formula; system; method; remark; result
clean TiN(100) surface; "reaction [C6H5N]H* + AlH3(NMe3) → [C6H5N]AlH2(NMe3)* + H2 (AlH3(NMe3) = trihydrido(trimethylamine)aluminium) at a full inhibitor layer of aniline (bound by aniline → C6H6N* + ½ H2; 4.5 per nm²), 1.78 nm² supercell, gas pressure 10 Pa"; transition-state theory on optB88-vdW//r2SCAN+rVV10; "not checked against measurements; with estimated vibrations"; "log10 of the backward rate constant (s⁻¹) at 250 °C 4.2; log10 of the reaction probability at 250 °C -22.1"
amorphous SiO2 with 4.1 OH per nm²; "reaction O-H* + LaCp3 → O-La(C5H5)2* + CpH (LaCp3 = tris(cyclopentadienyl)lanthanum) at a full inhibitor layer of (dimethylamino)trimethylsilane (bound by SiMe3(NMe2) + H* → SiC3H9* + C2H7N; 2.8 per nm²), less one molecule per cell,, 1.45 nm² cell"; r2SCAN+rVV10; "not checked against measurements; one patch of a glass that a learned potential made; the slab has a lower form"; "ΔETS (vs. separated reactants) -0.27 eV; activation barrier from the adsorbed state 0.74 eV; increase in TS energy caused by the inhibitor, relative to the uninhibited surface, each at its best site 0.61 eV; reaction energy with the products still adsorbed, referenced to the separated reactants -0.66 eV; overall energy change of reaction from isolated reactants to isolated products -0.32 eV"